Simulation summary

Al diffusion in bulk Ir
functional: GGA-PBEsol
remark: the same calculation in r2SCAN missed its lab check
energy of Al in the substitutional position above its ground-state configuration there: 0.00 eV
relative energy of the substitutional Al–vacancy pair on Ir sites, referenced to the most stable Al state there: 1.85 eV